Simulation summary

formula; symmetry; theory; remark; heat of formation [eV/atom]; experimental value
Zn₃SeTe₂; C222, no. 21; PET-OMAD-S (machine-learned potential); -; -0.35; -
CuCo₇Ta₃W; P3m1, no. 156; PET-OMat-S (machine-learned potential); -; -0.11; -
ReTi2S2Se4; P3m1; SevenNet-l3i5 (machine-learned potential); doubtful: it includes the strain energy of another functional's geometry; -0.77; -
GaCa; Pnma, no. 62; AM05; doubtful: it includes the strain energy of another functional's geometry; -0.44; -
ScAg2AsS4; P2/m; HSE06; -; -0.70; -
U₃Si₂C₂; I4/mmm, no. 139; SevenNet-l3i5 (machine-learned potential); -; -0.28; -
TiAg₂BaTeS₂Se; P1, no. 1; HSE06; doubtful: it includes the strain energy of another functional's geometry; -1.07; -
TiN2O6F2; P-3m1; r²SCAN+D3(BJ); -; -0.86; -
Cu₃CaSi₂; P6₃/mmc, no. 194; vdW-DF-cx; doubtful: it includes the strain energy of another functional's geometry; -0.27; -
GeBi₂Te₄; R3̄m, no. 166; rev-vdW-DF2; -; -0.19; formation enthalpy = -0.2218 eV/atom (298 K, EMF)
Al₂Zn₃O₆; R3m, no. 160; MACE-MPA-0 (machine-learned potential); -; -2.22; -
Ru₅TaSi₄; P4/mmm, no. 123; PBEsol; -; -0.65; -